First-principles data

Task: estimate the DFT (PBE) result for a neutral vacant Ca site in CaNi2Si2 (I4/mmm, No. 139) (periodic cell with 25 atoms).
Answer: density of states within about 0.4 eV of the Fermi level 0.618 states/eV per atom